Computed values

| crystal | symmetry | system | method | volume [Å³ per atom] |
|---|---|---|---|---|
| TlReTcO$_8$ | No. 2 | - | r2SCAN+rVV10 | 16 |
| BaZr$_2$Ir$_4$Al$_2$ | No. 129 | - | r2SCAN | 19 |
| Mg$_{11}$InSe$_4$S$_8$ | No. 1 | - | r2SCANh | 24 |
| PrRhS$_3$ | No. 62 | - | r2SCAN | 19 |
| Na$_4$W$_5$S$_{20}$ | No. 1 | - | r2SCAN+rVV10 | 23 |
| RuSn2H6 | Fm-3m | - | r2SCAN+rVV10 | 11 |
| WRe$_2$Rh$_3$ | No. 13 | - | r2SCAN | 14 |
| NaBi$_4$S$_7$ | No. 164 | - | r2SCAN+rVV10 | 25 |
| KAcN$_2$H$_2$ | No. 166 | - | r2SCAN | 16 |
| Pt3Tl2Ga | P6/mmm | - | r2SCAN | 20 |
| La2Th | R-3m | no spin | r2SCAN+rVV10 | 35 |
| Zn2ScTe4 | R-3m | - | r2SCAN+rVV10 | 29 |